Computed values

r²SCAN+rVV10 predicts that Tl4I3F (Immm) has a mean Bader basin volume (Tl) of 32.2 Å³, a mean Bader basin volume (I) of 50.1 Å³ and a mean Bader basin volume (F) of 17.3 Å³. r2SCAN predicts that Ir4SnSi3 (Pm) has a reflectance (450 nm) of 45 %, a reflectance (550 nm) of 42 %, a reflectance (633 nm) of 40 % and a reflectance (650 nm) of 40 %. r2SCAN gives La2Rh4Sb3As (P-4m2) an electrons per atom (filled shells, As 4p) of 3.4 and a band centre from the Fermi level (filled shells, As 4p) of -4.01 eV. r²SCAN+U predicts that CuNiTeO6 (P4_2nm) has a bulk modulus of 188 GPa. r²SCAN+U+rVV10 predicts that Mg2VBr6 (C2/m) has an electron mass (along b) of 1.8 m_e and an electron mass (at 16° from [101]) of 42 m_e. HSE06 gives PbMn3Br8 (R-3m) a sizes of the largest moments within atomic spheres (Mn) of 4.59 μB. r2SCAN gives BaCuZn2 (R3m) a colour CIELAB (L*) of 85, a colour CIELAB (a*) of -7, a colour CIELAB (b*) of 26 and a colour CIELAB (C*) of 27. r2SCAN predicts that huntite-type YGa3(BO3)4 (R32) has a mean Bader basin volume (Y) of 12.7 Å³, a mean Bader basin volume (Ga) of 6.9 Å³, a mean Bader basin volume (B) of 1.4 Å³ and a mean Bader basin volume (O) of 12.7 Å³. r²SCAN+rVV10 predicts that C14H16O3 (P2_1/m) (remark: elastically unstable) has an elastic constant (C44) of 1.1 GPa, an elastic constant (C55) of 6.8 GPa, an elastic constant (C66) of 2.0 GPa, an elastic constant (C15) of -1.9 GPa, an elastic constant (C25) of 0.4 GPa and an elastic constant (C35) of -7.9 GPa. r²SCAN+rVV10 predicts that C6H14Mn2N2O10P2 (P2_1/c) has a quadrupole coupling size (Mn) of 23.8 MHz, a highest NQR line (Mn) of 6.62 MHz, a field gradient Vzz (P) of -1.33 ×10²¹ V/m² and a field gradient's asymmetry (P) of 0.96. r²SCAN+rVV10 predicts that BaBi3 (Cmcm) has an absorption of a small sphere in water (400 to 700 nm) of 27 μm²/μm³ and an absorption of a small sphere in water (700 to 1350 nm) of 3.5 μm²/μm³. r²SCAN+rVV10 predicts that Zn2(BO3)(OH)·H2O (P1) has an energy above hull of 37 meV/atom, a cohesive energy of 4.43 eV/atom and a density of 3.05 g/cm³.